First-principles data

HgP$_{2}$Br$_{2}$ [P2$_{1}$, #4]; r²SCAN+rVV10; volume per atom: 27.7 Å³ per atom
Sr$_{2}$LaH$_{7}$ [Immm, #71]; r²SCAN+rVV10; theoretical density: 3.79 g/cm^3; formation energy ΔE$_{cp}$ relative to the most competing phases: 42 meV per atom; atomisation energy per atom: 3.10 eV atom⁻¹
Na$_{2}$UO$_{4}$ [Cmmm, #65]; HSE06; computed minimum direct band gap: 4.01 eV
CaMgB$_{4}$ [P6/mmm, #191]; r2SCAN; net magnetization: 0.00 Bohr magnetons per atom
PbTiO$_{3}$ [R3m, #160], wavelength: 1064; crystal optics for second-harmonic generation (r²SCAN+rVV10's bands, shifted to HSE06's gap); SHG walk-off angle (best PM direction, 1064 nm fundamental): 3.0 degrees; optical anisotropy Δn (1064 nm): 0.134; short-wavelength phase-matching limit of the SHG output: 458 nm
InLi₂Tb [Fm3̄m, #225]; PBEsol; volume per atom: 19.4 Å³ per atom
CdSi(BO$_{3}$)$_{2}$ [R$\bar{3}$, #148]; r2SCAN (remark: without LO-TO splitting); highest Γ-point phonon frequency: 1263 cm⁻¹
Na$_{2}$ZrS$_{3}$ [C2/m, #12], temperature: 300, bands: hse06, carriers: holes, doping: 19; AMSET (r²SCAN's bands fitted to HSE06's, with spin-orbit coupling); μ$_{h}$ (AMSET, 300 K): 13 cm² V⁻¹ s⁻¹; AMSET hole mobility along the second-best axis at room temperature: 16 cm² V⁻¹ s⁻¹; polar optical phonon (POP) fraction of intrinsic hole scattering at room temperature: 96 %; intrinsic hole–polar-phonon scattering rate at room temperature: 128.8 per ps; hole mobility at p = 10¹⁹ cm⁻³ and 300 K (AMSET): 17 cm² V⁻¹ s⁻¹; σ (p = 10¹⁹ cm⁻³, 300 K, AMSET): 28 S/cm
CsCuS$_{2}$ [Cmcm, #63]; r2SCAN; ΔH$_{f}$: -0.70 eV atom⁻¹
LiMgAuIn [F$\bar{4}$3m, #216]; r²SCAN, for the best-conducting or the mean polarisation; first plasmon energy E$_{p}$ (best-conducting or mean polarisation): 1.96 eV
RbAlSiS$_{4}$ [I222, #23]; PBEsol; net magnetization: 0.00 Bohr magnetons per atom
CdZr(BO$_{3}$)$_{2}$ [R$\bar{3}$, #148]; G0W0 with the Bethe-Salpeter equation (from r²SCAN) (remark: estimated for the indirect exciton, with the direct one at 5.94 eV); computed optical bandgap at the G0W0/BSE level: 5.41 eV
NdPt$_{3}$BeB [P$\bar{6}$m2, #187]; r²SCAN+rVV10; volume per atom: 14.8 Å³ per atom
K$_{2}$TeOF$_{4}$ [Cmcm, #63]; HSE06; computed minimum direct band gap: 6.58 eV
LiBiTe$_{2}$ [R$\bar{3}$m, #166], temperature: 300, doping: 19; scattering in proportion to the density of states in r²SCAN; thermopower at n = 10¹⁹ cm⁻³ and T = 300 K with a scattering rate proportional to the density of states: -167 μV K⁻¹; Seebeck coefficient at room temperature and a hole concentration of 10¹⁹ cm⁻³ (scattering rate proportional to the DOS): 326 μV K⁻¹
TlInSe$_{2}$ [P6$_{3}$/mmc, #194]; r2SCAN; total (electronic + ionic) dielectric constant: 39.9